First-principles data

When the (010) facet of NbAgCs2S4 [Fddd, orthorhombic] (film thickness 10.6 Å) is calculated with DFT-PBEsol, the ionization energy is 4.73 eV. We ran r2SCAN+D3(BJ)+SOC on the (111) facet of PdFr2Br6 [Fm-3m, cubic] (film thickness 12.4 Å) and found that its ionization energy is 6.22 eV. We ran HISS on the (010) facet of FeSbSe [P2_1/c, monoclinic] (film thickness 6.0 Å) and found that its ionization energy is 5.08 eV. We ran rev-vdW-DF2 on a two-dimensional structure of CuTlSe [P4/nmm, tetragonal] (2L) and found that its ionization energy is 3.29 eV. When the (100) facet of NaK2SbO4 [I-4, tetragonal] (film thickness 6.1 Å) is calculated with DFT-PBEsol, the ionization energy is 5.83 eV. We ran r2SCAN+D4 on a two-dimensional structure of ordered BiSbS1.5Te1.5 [P2/m, monoclinic] (3L) and found that its ionization energy is 5.16 eV. When a neutral Zn-on-Sn antisite (Zn_Sn) (site 2 of 4) in a sheet of ordered Mg0.5Zn0.5Sn2O3 (36 atoms per supercell) is calculated with DFT-r2SCAN (remark: doubtful), the ionization energy is 5.31 eV. When the (010) facet of AuK5Cl4 [C2/m, monoclinic] (film thickness 8.9 Å) is calculated with DFT (LDA), the ionization energy is 5.03 eV. We ran DFT-HSE06 on the (010) facet of PdSr2O4 [Pbam, orthorhombic] (film thickness 14.6 Å) and found that its ionization energy is 4.82 eV. When a two-dimensional structure of CuB2C8N8 is calculated with DFT (LDA), the ionization energy is 9.14 eV. When CaF2 (Fm-3m) is measured, the ionisation energy is 11.96 eV (printed as work function, counted from valence band top). We ran DFT-r2SCAN on the (311) facet of CaF2 [Fm-3m, cubic] (film thickness 6.5 Å) and found that its ionization energy is 8.37 eV. When the (100) surface of Sn5SSe4 [I4/mmm] (8.4 Å film) is calculated with DFT-HSE06, the ionization energy is 4.90 eV. When a two-dimensional structure of SiAsS [P-1, triclinic] (4L) is calculated with HSE06+D3 (remark: doubtful: the cell may not be fully relaxed), the ionization energy is 5.68 eV. When the (100) facet of Ge2Si [P2/m, monoclinic] (10.3 Å thick hydrogen-passivated film) is calculated with HSE12s, the ionization energy is 5.03 eV. We ran DFT-PBEsol on a (010)-oriented slab of AlYO3 (slab thickness of about 11 Å, surface indexed in the ordered cell) and found that its ionization energy is 6.18 eV. When a two-dimensional structure of Pt3Hf2S7Se3 [Cm, monoclinic] (1L) is calculated with r2SCAN+D3(BJ) (remark: doubtful), the ionization energy is 5.75 eV. We ran optB86b-vdW on the (100) surface of SrSnS2 [P21/m] (8.4 Å film) and found that its ionization energy is 4.61 eV. When a (10-11)-oriented slab of SrO (thickness of about 15 Å, with substitution of the outermost O by Se) is calculated with DFT (LDA), the ionization energy is 6.40 eV. We ran DFT-HSE06 on a two-dimensional structure of Ge2Si10H3 and found that its ionization energy is 4.84 eV. When the (100) facet of AuNaO2 [Cmcm, orthorhombic] (film thickness 3.6 Å) is calculated with DFT-PBEsol, the ionization energy is 4.75 eV. We ran optB88-vdW on the (010) facet of ordered Sc0.4In0.4Ga0.2N [Immm, orthorhombic] (film thickness 9.1 Å) and found that its ionization energy is 4.48 eV. We ran DFT-r2SCAN on the (11-20) surface of RbScS2 [R-3m] (7.6 Å film) and found that its ionization energy is 4.68 eV. We ran DFT (LDA) on the (001) surface of SrTeO4 [C2/c] (6.2 Å film) and found that its ionization energy is 6.37 eV. We ran sX-LDA on a neutral P-on-As antisite in a sheet of AsP5 (30-atom cell) (remark: doubtful) and found that its ionization energy is 5.52 eV. When a two-dimensional structure of PbCN2 [Pnma, orthorhombic] (2L) is calculated with HSE12s, the ionization energy is 5.05 eV. When the (001) surface of NbO2 [P21/c] (5.1 Å film) is calculated with DFT-HSE06 (remark: doubtful: this k-mesh is coarse for a metal), the ionization energy is 5.41 eV. We ran r2SCAN+D3(BJ) on a two-dimensional structure of ordered SnS0.25Se1.75 [Cm, monoclinic] (2L) (remark: doubtful) and found that its ionization energy is 6.28 eV. When the (010) surface of MgCdZn2Se4 [Cm] (6.2 Å film) is calculated with DFT-HSE06, the ionization energy is 6.32 eV. When the (100) facet of NiTiSrAs2 [I-4m2, tetragonal] (film thickness 3.9 Å) is calculated with HSEsol, the ionization energy is 4.35 eV. When the (001) facet of CaSe2O5 [C2/c, monoclinic] (film thickness 10.7 Å) is calculated with DFT-HSE06, the ionization energy is 7.35 eV. We ran DFT-HSE06 on the (11-20) facet of KICl2 [P6_3/mmc, hexagonal] (film thickness 12.5 Å) and found that its ionization energy is 6.57 eV. When the (101) facet of AgLaOSe [P4/nmm, tetragonal] (film thickness 11.2 Å) is calculated with DFT-r2SCAN, the ionization energy is 3.20 eV.